Simulation summary

## Mg2CdZn2Se5 (Imm2), (100) surface, 8.2 Å film
N12 results
remark: doubtful: it includes the strain energy of another functional's geometry
surface formation energy: 0.31 J/m²

## ScHfP2 (scandium hafnium phosphide) (#166), (11-20)-oriented surface, 12.9 Å film
r2SCAN results
surface formation energy: 1.71 J/m²

## Cs2SnHg2Te4 (cesium tin mercury telluride) (#12), (100)-oriented surface, 8.1 Å film
LDA results
surface formation energy: 0.27 J/m²

## Ag4Sn (I4/m), (101) surface, 7.1 Å film
r2SCAN results
surface formation energy: 0.87 J/m²

## SrAu2AgGe (Imm2), (100) surface, 8.8 Å film
r2SCAN+D3(BJ)-ATM results
surface formation energy: 1.00 J/m²

## MgHfPt2Sb2 (magnesium hafnium platinum antimonide) (#122), (110)-oriented surface, 11.1 Å film
r2SCAN+SOC results
remark: doubtful: it includes the strain energy of another functional's geometry
surface formation energy: 1.35 J/m²

## Mn-Ga compound Mn5Ga6 (#71), (001)-oriented surface, 11.8 Å film
HSE06 results
remark: doubtful: it includes the strain energy of another functional's geometry
surface formation energy: 0.68 J/m²

## Ta-Nb compound TaNb9 (#123), (110)-oriented surface, 9.2 Å film
HSE06 results
remark: doubtful: it includes the strain energy of another functional's geometry
surface formation energy: 2.27 J/m²